TiTa2NbO8 in Immm, at 2 GPa
functional: DFT-PBEsol
density of states within about 0.4 eV of the Fermi level: 0.517 states/eV per atom

NbO10Sb2Ta in No. 6, biaxial ε_∥ = +1.2%, (001) plane
functional: DFT-PBEsol
energy relative to the unstrained cell: 3.234 meV/atom
mean in-plane stress, positive in tension: 3.590 GPa

magnesium zinc oxide (Mg3Zn4O7) in No. 160, R3m-ordered, unlike-pair fraction 29%
functional: SevenNet-l3i5 (machine-learned potential)
lowest optical phonon at the zone centre (negative if imaginary): 46.77 cm⁻¹

sodium hydroxide (NaOH) in No. 57
functional: PBE0@PBE
computed smallest direct gap: 6.047 eV